DFT results

Calculations on a neutral N interstitial in Ca8PdAu5 (space group I-4) (28-atom cell) with r2SCAN yield a maximum host-atom displacement of 1.177 angstrom.

With r2SCAN, we obtain for a neutral H interstitial in tetragonal Sc2Te (space group I4/mmm, No. 139) (30-atom supercell) a maximum host-atom displacement of 0.026 angstrom.

With r2SCAN, we obtain for a neutral vacant Ge site in orthorhombic Ba4Ga3Ge (space group Pmm2, No. 25) (32-atom supercell) a maximum host-atom displacement of 0.154 angstrom.

With HSE06, we obtain for a neutral vacant O site (site 4 of 4) in monoclinic Lu2TaNbO8 (space group P2, No. 3) (24-atom supercell) a maximum host-atom displacement of 0.246 angstrom.